{"formula": "ordered WSe1.25S0.75", "sg": "Cm", "xc": "DFT-LDA", "remark": "doubtful: it includes the strain energy of another functional's geometry", "ΔH_f [eV/atom]": -0.8}
{"formula": "BaGe7P12", "sg": "R-3", "case": "+2% biaxial strain in the (0001) plane", "xc": "GGA-PBEsol", "average volume per atom [Å³/atom]": 22}
{"formula": "Ag3Al5", "sg": "Cm", "case": "(001)-plane biaxial strain: +2%", "xc": "optPBE-vdW", "density of states within about 0.2 eV of the Fermi energy [states/eV per atom]": 0.297}
{"formula": "ordered Ge0.125Si0.875", "sg": "Cm", "case": "(010)-plane biaxial strain: +0.8%", "xc": "GGA-PBEsol", "direction-averaged hole mass m_h (harmonic mean) [m_e]": 0.202, "elastic strain energy [meV/atom]": 1.601, "average in-plane stress (σ_xx + σ_yy)/2 (tensile > 0) [GPa]": 1.574}
{"formula": "PtCuAl6", "sg": "P-6m2", "xc": "DFT-LDA", "remark": "doubtful: it includes the strain energy of another functional's geometry", "ΔH_f [eV/atom]": -0.2}
{"formula": "CuFeO2", "sg": "C2/m", "case": "-1.2% biaxial strain in the (001) plane", "xc": "GGA-PBEsol", "remark": "doubtful", "elastic strain energy [meV/atom]": 1.471}
{"formula": "ordered Hf2In0.5Ga0.5", "sg": "C2/m", "xc": "TM", "remark": "doubtful: the average over energy may be far from the value at the Fermi level itself, and can even change the other way", "density of states within about 0.2 eV of the Fermi energy [states/eV per atom]": 0.633}
{"formula": "PdAl2F8", "sg": "C2/m", "xc": "r2SCAN+rVV10", "ΔH_f [eV/atom]": -2.9}
{"formula": "H3CdSBr3", "sg": "P1", "case": "using the H3CdSI3 cell parameters", "xc": "HLE16", "remark": "doubtful", "direction-averaged hole mass m_h (harmonic mean) [m_e]": 5.177}
{"formula": "Be2CuScTe4", "sg": "Ama2", "xc": "GGA-PBEsol", "average volume per atom [Å³/atom]": 26}
{"formula": "Y2Sc2InN5", "sg": "C2", "xc": "WC", "direction-averaged hole mass m_h (harmonic mean) [m_e]": 0.441}
{"formula": "HfOS", "sg": "P213", "case": "+3% uniaxial strain along [001]", "xc": "r²SCAN", "elastic strain energy [meV/atom]": 6.803, "stress along the uniaxial loading direction (positive for tension) [GPa]": 4.710}